formula	symmetry	theory	remark	result
CaMnSn	P-62m, no. 189	r2SCAN	-	largest atomic magnetic moment 4.32 Bohr magnetons; μ0M 0.00 T; absolute DOS spin polarization at EF 0.00 %; lowest energy among non-FM spin configurations, referenced to FM -115 meV per magnetic atom
Pd3Ge	Cmcm, no. 63	r2SCAN	-	magnetic moment 0.00 μB/atom
HgNiSe2	P1, no. 1	r2SCAN+rVV10	-	volumetric mass density 8.27 g/cm^3; ΔE vs. competing phases 33 meV/atom; cohesive energy of the solid 3.06 eV/atom; electronic density of states at the Fermi level N(EF) 0.20 per eV per atom
La3V4Fe3	P4/nmm, no. 129	r2SCAN	the magnetic order is undecided	largest atomic magnetic moment 2.35 Bohr magnetons; μ0M 0.08 T; absolute DOS spin polarization at EF 6 %
Sc4MgFe2Ni	I4/mmm	r2SCAN	-	magnetic moment 0.31 μB/atom
LiMn4C3	P4/mmm, no. 123	r2SCAN	-	mean atomic volume 11.0 Å³ per atom
PdGa2Se4	C2/m	r2SCAN+rVV10	-	E_f -0.57 eV/atom
GeO2(100) surface	P21/c, no. 14	r2SCAN	-	E_surf 1.50 J m⁻²